DFT results

dissociation of adsorbed CH₂CHCHCH₂ into CH₂CHCHCH* and H* on Si-terminated t-MoSi₂(112) (tetragonal)
functional: harmonic transition-state theory on optB88-vdW//rev-vdW-DF2
remark: the same calculation in rev-vdW-DF2 missed its lab check on barriers
log10(k_1/s⁻¹), forward step, T = 200 °C: -3.2
log10(k_1/s⁻¹), forward step, T = 300 °C: -0.4
log10(k_1/s⁻¹), forward step, T = 400 °C: 1.6
log10 of the backward rate constant in site⁻¹ s⁻¹ at 300 °C and unit coverages: 1.1
log₁₀ of the surface reaction probability per collision from the gas phase at 300 °C: -0.1

Langmuir–Hinshelwood step cyclo[C(CHC)CH(O)CHCHCHCH](a) + O(a) → cyclo[C(CHC)CH(O)CHCCHCH](a) + OH(a) over Ru(101̄1)
functional: harmonic transition-state theory on rev-vdW-DF2
remark: this method missed its lab check on barriers
log10 of the forward reaction rate per site in s⁻¹ at unit coverages and 200 °C: -1.3
log10 of the forward reaction rate per site in s⁻¹ at unit coverages and 300 °C: 1.3
log10 of the forward reaction rate per site in s⁻¹ at unit coverages and 400 °C: 3.0
log10 of the backward rate constant in site⁻¹ s⁻¹ at 300 °C and unit coverages: 5.5